DFT results

orthorhombic TiW [No. 51]
functional: r²SCAN
average net Bader charge per Ti atom: 1.01 e
average net Bader charge per W atom: -1.01 e

NiRh4Ir2Pt2 [C2/m]
functional: r²SCAN
average net Bader charge per Ni atom: 0.35 e
average net Bader charge per Rh atom: 0.07 e
average net Bader charge per Ir atom: -0.04 e
average net Bader charge per Pt atom: -0.27 e

rhombohedral Mg4Pd2CuAg [No. 166]
functional: r²SCAN
average net Bader charge per Mg atom: 1.57 e
average net Bader charge per Pd atom: -1.92 e
average net Bader charge per Cu atom: -1.20 e
average net Bader charge per Ag atom: -1.26 e

orthorhombic CuZrVS4 [No. 74]
functional: r²SCAN
average net Bader charge per Cu atom: 0.63 e
average net Bader charge per Zr atom: 2.15 e
average net Bader charge per V atom: 1.51 e
average net Bader charge per S atom: -1.07 e